We ran r2SCAN+rVV10 on a shorted FeCAP made of (001)-oriented Pca21 Hf0.5Zr0.5O2 and Mo(110) electrodes (N = 8 cation planes, ordered solid solution, bcc Mo coherently strained to the film, abrupt single-domain slab, polarization measured from cubic Fm-3m fluorite, P along bottom→top, one H atom inserted between cation planes 5 and 6 from the bottom, one H per 79 Å² in-plane, neutral cell, planes indexed from the interface the polarization points away from) (remark: not checked against measurements) and found that its LDOS at E_F (cation plane 1) is 0.10 per eV per cation, its LDOS at E_F (cation plane 2) is 0.0066 per eV per cation, its LDOS at E_F (cation plane 3) is 0.00037 per eV per cation, its LDOS at E_F (cation plane 4) is 3.5e-05 per eV per cation, its LDOS at E_F (cation plane 5) is 5.9e-05 per eV per cation and its LDOS at E_F (cation plane 6) is 0.00087 per eV per cation.